Calculated properties

| formula | space group | system | theory | remark | result |
|---|---|---|---|---|---|
| anatase TiO2 | I41/amd | interstitial Cr | DD-RSH-CAM | a lower state may be missing; this method missed its lab check on levels | zero phonon line (electron capture at charge +4) 2.42 eV; relaxation energy (electron capture at charge +4) 1.49 eV; mean phonon energy (electron capture at charge +4) 84 meV; lower bound on the Huang Rhys factor (electron capture at charge +4) 17.8; classical barrier to nonradiative capture (electron capture at charge +4) 0.15 eV; emission peak if radiative (electron capture at charge +4) 0.94 eV |
| amorphous InZnO_x (In/Zn = 1/1) | - | O atom (bonded to 3 In and 1 Zn; 2.91 Å from the defect) at an O vacancy (charge 0; the missing O was bonded to 2 In and 1 Zn; nearest metals In at 1.7 Å, Zn at 2.0 Å, In at 2.2 Å, In at 3.1 Å and Zn at 3.8 Å) | LAK on r2SCAN geometries | such values missed their lab check; a learned potential made the glass | quadrupole coupling C_Q of ¹⁷O 1.63 MHz |